{"compound": "ZnInGaGeAs4", "space_group": "I-4", "system": "start: r²SCAN, carriers: electrons", "method": "G0W0 from r2SCAN", "minimum eigenvalue of the G0W0 electron effective mass tensor [m0]": 0.05, "maximum eigenvalue of the G0W0 electron effective mass tensor [m0]": 0.05, "assured electron density-of-states effective mass (G0W0) [m0]": 0.05, "electron complexity factor (G0W0)": 0.9, "assured Fermi surface complexity factor for electrons from G0W0": 0.9}
{"compound": "B₄WY", "space_group": "Pbam, no. 55", "system": "start: r²SCAN, carriers: electrons", "method": "G0W0 from r2SCAN", "minimum eigenvalue of the G0W0 electron effective mass tensor [m0]": 0.44, "maximum eigenvalue of the G0W0 electron effective mass tensor [m0]": 0.58, "assured electron density-of-states effective mass (G0W0) [m0]": 1.52, "electron complexity factor (G0W0)": 5, "assured Fermi surface complexity factor for electrons from G0W0": 5}